crystal & system & method & remark & result \\
\hline
wurtzite Al0.67Sc0.33N with Zn on 8.33% of the cation sites and Si on 8.33% of the cation sites & stress-free, one quasi-random Al24Sc16Si4Zn4N48 cell, single domain & DFT (PBEsol) & not checked against measurements & elastic constant C11 285 GPa; elastic constant C12 144 GPa; elastic constant C13 130 GPa; elastic constant C33 185 GPa; elastic constant C44 88 GPa \\
polar orthorhombic (Pca21) HfO2 with Ca on 6.25% of the cation sites and compensating vacancies on 3.12% of the O sites & (001) film at +2% biaxial strain, one quasi-random Hf30Ca2O62 cell, single domain, axis 1 the long one and 3 along the polarization as counted from fluorite & DFT (LDA) & not checked against measurements & elastic constant C11 308 GPa; elastic constant C22 359 GPa; elastic constant C33 348 GPa; elastic constant C23 114 GPa; elastic constant C13 100 GPa; elastic constant C12 105 GPa \\